Simulation summary

full-Heusler Pd2TiSn, (1 1 0) surface plane
functional: r²SCAN
WF: 4.42 eV

BaPtSb [P-6m2]
functional: r²SCAN
volume per atom: 29.9 Å^3/atom